DFT results

r²SCAN run on Ho₃GaO₆ [Cmc2₁, #36], at a temperature of 300 K finished: frequency at 50% cumulative lattice thermal conductivity for 100 nm grains = 65 cm^-1, frequency at 90% cumulative lattice thermal conductivity for 100 nm grains = 189 cm^-1
r2SCAN+rVV10 run on RhGeTe₃ [R-3, #148], at a temperature of 300 K finished: Λ_median of heat-carrying phonons = 180 nm, median speed of heat-carrying phonons = 2.3 km/s, κ-weighted median phonon relaxation time = 78 ps
r2SCAN+rVV10 run on RbMgAuSe₂ [Cmme, #67], at a temperature of 300 K finished: a-axis lattice thermal conductivity of a single 100 nm grain = 0.93 W/m-K, phonon thermal conductivity in the b direction inside one 100 nm grain = 0.35 W/m-K, intragrain lattice thermal conductivity along c for a grain size of 100 nm = 0.49 W/m-K
r²SCAN run on Mg₂CdZn₂S₅ [I-4m2, #119] (remark: signs depend on the cell's orientation) finished: optical-phonon contribution to the Pockels tensor element r51 = 0.31 pm/V, optical-phonon contribution to the Pockels tensor element r13 = 0.29 pm/V
r2SCAN + SOC run on CuScZrS₄ [Imma, #74], n-type carriers (remark: The undoped crystal's own electrons and holes change the coefficient by 10 μV/K or more up to 10¹⁸ per cm³ at 300 K, up to 10¹⁹ at 600 K and up to 10²⁰ at 900 K, and the second set's often at heavier doping and lower temperature too. Those values hang on the gap, and on giving electrons and holes the same relaxation time. r2SCAN usually makes a gap too narrow. HSE06 gives these bands a gap of 0.74 eV) finished: absolute Seebeck coefficient S(T = 600 K) at doping level N = 1e+18 cm⁻³ = -31 μV K⁻¹, absolute Seebeck coefficient S(T = 600 K) at doping level N = 1e+19 cm⁻³ = -92 μV K⁻¹, absolute Seebeck coefficient S(T = 600 K) at doping level N = 1e+20 cm⁻³ = -90 μV K⁻¹
r2SCAN and r2SCAN+rVV10 run on MoO₂Cl₂·H₂O [Pmn2₁, #31] (remark: signs depend on the cell's orientation) finished: electronic part of the linear electro-optic coefficient r42 = 0.52 pm/V, electronic part of the linear electro-optic coefficient r33 = 0.75 pm/V, electronic part of the linear electro-optic coefficient r51 = 0.74 pm/V, electronic part of the linear electro-optic coefficient r13 = 0.55 pm/V, electronic part of the linear electro-optic coefficient r23 = 0.38 pm/V
r2SCAN + SOC run on AgGe2As3 [Cc], electrons (remark: The undoped crystal's own electrons and holes change the coefficient by 10 μV/K or more up to 10²⁰ per cm³ at 300 K, up to 10²⁰ at 600 K and up to 10²⁰ at 900 K, and the second set's often at heavier doping and lower temperature too. Those values, of which some even have their sign reversed, hang on the overlap, and on giving electrons and holes the same relaxation time. r2SCAN can close a real gap. HSE06 gives these bands no gap) finished: absolute Seebeck coefficient S(T = 300 K) at doping level N = 1e+18 cm⁻³ = 17 μV K⁻¹, absolute Seebeck coefficient S(T = 300 K) at doping level N = 1e+19 cm⁻³ = 16 μV K⁻¹, absolute Seebeck coefficient S(T = 300 K) at doping level N = 1e+20 cm⁻³ = -1 μV K⁻¹, absolute Seebeck coefficient S(T = 300 K) at doping level N = 1e+21 cm⁻³ = -26 μV K⁻¹
HSE06 + SOC run on KLiSi2O5 [P21], electrons finished: absolute Seebeck coefficient S(T = 900 K) at doping level N = 1e+18 cm⁻³ = -548 μV K⁻¹, absolute Seebeck coefficient S(T = 900 K) at doping level N = 1e+19 cm⁻³ = -352 μV K⁻¹, absolute Seebeck coefficient S(T = 900 K) at doping level N = 1e+20 cm⁻³ = -167 μV K⁻¹
r²SCAN run on beta-NaLiSO₄ (remark: without LO-TO splitting) finished: highest Γ-point phonon frequency = 1219 cm^-1
r2SCAN + SOC run on ZrGeTeSe₃ [Cmc2₁, #36], hole carriers (remark: The undoped crystal's own electrons and holes change the coefficient by 10 μV/K or more up to 10¹⁸ per cm³ at 600 K and up to 10¹⁹ at 900 K, and the second set's often at heavier doping and lower temperature too. Those values hang on the gap, and on giving electrons and holes the same relaxation time. r2SCAN usually makes a gap too narrow. HSE06 gives these bands a gap of 0.86 eV) finished: absolute Seebeck coefficient S(T = 600 K) at doping level N = 1e+18 cm⁻³ = 445 μV K⁻¹, absolute Seebeck coefficient S(T = 600 K) at doping level N = 1e+19 cm⁻³ = 317 μV K⁻¹, absolute Seebeck coefficient S(T = 600 K) at doping level N = 1e+20 cm⁻³ = 142 μV K⁻¹, absolute Seebeck coefficient S(T = 600 K) at doping level N = 1e+21 cm⁻³ = 37 μV K⁻¹
r2SCAN+rVV10 run on ZrGeSeS₃ [Cmc2₁, #36], at a temperature of 600 K finished: median group velocity v_g of the heat carriers in the direction of maximum thermal conductivity = 2.2 km/s, median heat-carrier lifetime in the most thermally conductive direction = 7.5 ps
r2SCAN+U run on PdVF₆ [P-1, #2] finished: phonon cutoff frequency = 703 cm^-1, ω_LO,max at Γ = 703 cm^-1, arithmetic mean of the phonon frequencies = 290 cm^-1, Debye temperature Θ_D based on the mean phonon frequency ⟨ω⟩ = 557 K, maximum phonon gap width Δω_max = 12 cm^-1, ZPE = 54.0 meV per atom